First-principles data

* Ba5Sb4Te3 (space group P-3m1): r²SCAN+rVV10 heat of formation -1.45 eV per atom
* V5Se8 (space group P-1): DFT (PBEsol) heat of formation -0.76 eV per atom
* AgGe$_{10}$O$_{16}$ (space group No. 5): r2SCAN meta-GGA heat of formation -1.53 eV per atom
* tin(II) phosphite (space group No. 64): r2SCAN meta-GGA heat of formation -1.62 eV per atom